DFT results

| Compound | Space group | System | Functional | Remark | Result |
|---|---|---|---|---|---|
| ScF3(100) at its fivefold site | - | reaction Sc* + 3 F* → Sc vacancy + ScF3(g) at a top Sc atom (originally bonded to 5 F), 1.62 nm² cell | r2SCAN+rVV10 | not checked against measurements; the vacancy's form may be peculiar to r2SCAN+rVV10 | energy required for desorption of the etch product 5.42 eV |
| Sc at the Σ11 STGB (boundary plane (113), tilt axis [1-10]) in fcc Cu | - | on Cu sites, solute coverage 4.72 atoms/nm² | r2SCAN meta-GGA | - | minimum Sc-Cu distance 2.53 Å; net Bader charge of the Sc solute atom 1.55 e; change in grain boundary normal expansion with respect to the clean boundary 0.34 Å |
| NH3 adsorbed on the Ir(111) surface | - | - | optB88-vdW//rev-vdW-DF2 | the same calculation in rev-vdW-DF2 missed its lab check on binding energies | ΔG_ads (harmonic approximation, 200 °C, 10 Pa) -0.11 eV; ΔG_ads (harmonic approximation, 300 °C, 10 Pa) 0.11 eV; ΔG_ads (harmonic approximation, 400 °C, 10 Pa) 0.33 eV |
| amorphous Al2O3 (7.2 OH/nm²) after the reaction Ru(dmbd)(CO)3 → Ru(dmbd)(CO)2* + CO | - | H2 adsorbed, 1.11 nm² supercell | optB88-vdW//r2SCAN+rVV10 | not checked against measurements; one patch of a glass that a learned potential made; the slab has a lower form | adsorption energy of the intact molecule, negative when bound -0.14 eV |
| zinc-blende GeSi | #216 | lead-for-germanium substitution, ordered structure, neutral defects at 1 × 10²⁰ cm⁻³, 300 K, RTA | PBEsol (partly with r2SCAN force constants) + T-matrix and Boltzmann transport | the same calculation in r2SCAN missed its lab check; the real, disordered material conducts heat much less well | upper cutoff frequency for 50% of the cumulative phonon thermal conductivity 1.9 THz; phonon mean-free-path threshold below which 50% of heat conduction occurs 150 nm |
| α-cristobalite SiO2(101) with 4.9 single silanols per nm² | - | recoil ejection of OH from the surface, 7.357 eV center-of-mass recoil of OH along the outward normal, with its O atom 0.18 Å below the highest atom and 1 O-Si bond to the substrate, cell area 1.63 nm², T = 0 K, one trajectory | r2SCAN molecular dynamics | - | net rise of the OH over the first 6.15 fs 0.53 Å; net rise of the OH over the first 13.55 fs 1.05 Å; net rise of the OH over the first 22.46 fs 1.52 Å; net rise of the OH over the first 35.96 fs 2.05 Å; net rise of the OH over the first 50.96 fs 2.50 Å; net rise of the OH over the first 70.46 fs 3.00 Å |
| W | #229 | migration of the sulfur interstitial, H2S and H2 partial pressures of 1 bar each, dilute-solution approximation, compound formation neglected | r2SCAN + harmonic transition-state theory | not checked against measurements; the barrier differs much at the rougher settings that chose the path | log10 permeability in atoms/(m·s) at 100 °C -68.6; log10 permeability in atoms/(m·s) at 400 °C -29.5; log10 permeability in atoms/(m·s) at 800 °C -11.2 |
| TiSrO3 | #221 | cubic perovskite structure, in tension along [111], other stresses relaxed | r2SCAN meta-GGA | in r2SCAN the structure is unstable, or nearly so, even before it's strained; run without spin, though a magnetic state lies lower at the highest stress | d(Sr–O) of the most stretched bond at tensile strain ε = 0% 2.762 Å; d(Sr–O) of the most stretched bond at tensile strain ε = 1% 2.779 Å; d(Sr–O) of the most stretched bond at tensile strain ε = 2.5% 2.803 Å; d(Sr–O) of the most stretched bond at tensile strain ε = 5% 2.845 Å; d(Sr–O) of the most stretched bond at tensile strain ε = 7.5% 2.888 Å; d(Sr–O) of the most stretched bond at tensile strain ε = 10% 2.932 Å |